First-principles data

With r²SCAN, we obtain for Ag2Cu [P63/mmc] (with the lattice vectors of Pt2Cu) an intrinsic resistivity at 300 K of 2.1 μΩ cm.

Calculations on ZrTiSi [Fmmm] with r²SCAN yield an intrinsic resistivity at 300 K of 28.2 μΩ cm.

Calculations on MgYPdAg [F-43m] with r²SCAN yield an intrinsic resistivity at 300 K of 23.1 μΩ cm.

With GGA-PBEsol, we obtain for Ta2VC2 [R-3m] an intrinsic resistivity at 300 K of 15.5 μΩ cm.

With GGA-PBEsol, we obtain for RuO2 [P42/mnm] (+3% biaxial strain in the (110) plane, other dimensions held) an intrinsic resistivity at 300 K of 41.1 μΩ cm. When unstrained RuO2 (P42/mnm) is measured, the resistivity is 40 μΩ cm (298 K).

Calculations on Y2CuAu [Fm-3m] with GGA-PBEsol yield an intrinsic resistivity at 300 K of 28.5 μΩ cm.

With r²SCAN, we obtain for V5Sn [Cmmm] an intrinsic resistivity at 300 K of 76.2 μΩ cm.

Calculations on Pt2CuAl [P4/mmm] with r²SCAN yield an intrinsic resistivity at 300 K of 11.0 μΩ cm.

Calculations on ZrPd5As [P4/mmm] with r²SCAN yield an intrinsic resistivity at 300 K of 30.8 μΩ cm.

With GGA-PBEsol, we obtain for Ta2Se [P4/nmm] an intrinsic resistivity at 300 K of 106.2 μΩ cm.

Calculations on Ba2MgIn3 [Cm] with r²SCAN yield an intrinsic resistivity at 300 K of 66.7 μΩ cm.

With GGA-PBEsol, we obtain for Pt2Cu3Al3 [P-62m] an intrinsic resistivity at 300 K of 11.6 μΩ cm.

Calculations on TaGeSi [Fdd2] (with the lattice vectors of MoGeSi) with GGA-PBEsol yield an intrinsic resistivity at 300 K of 19.2 μΩ cm. In the lab, unstrained TaGeSi (P6222) shows a resistivity of 60 μΩ cm (298 K).

With r²SCAN, we obtain for Ta3VW4 [Cmmm] an intrinsic resistivity at 300 K of 8.4 μΩ cm.

With GGA-PBEsol, we obtain for PtNiAl2 [Cm] an intrinsic resistivity at 300 K of 11.5 μΩ cm.

With r²SCAN, we obtain for In3NAsSb [P3m1] (+1% uniaxial strain along [1-100]) (remark: doubtful) an intrinsic resistivity at 300 K of 110.1 μΩ cm.